With PBE, we obtain for the (11-20) In2PSb surface (P3m1) (8.7 Å thin film) an ionization energy of 4.82 eV.
Calculations on the (100) MgZnF4 surface (Cmmm) (10.1 Å thin film) with PBE yield an ionization energy of 8.75 eV.
With r2SCAN+D3(BJ), we obtain for the (11-20) Al3PAs2 surface (P3m1) (7.9 Å thin film) an ionization energy of 5.77 eV.
Calculations on a two-dimensional structure of portlandite CaH2O2 (1 ML) with PBE+D3(BJ) yield an ionization energy of 4.91 eV.